{"compound": "V4C2AsSe", "space_group": "P-6m2", "system": "using the Ti4C2AsSe cell parameters", "method": "r²SCAN", "mean distance to the nearest neighbour [Å]": 2.260, "mean distance from the V site to its 3 nearest neighbours [Å]": 2.120}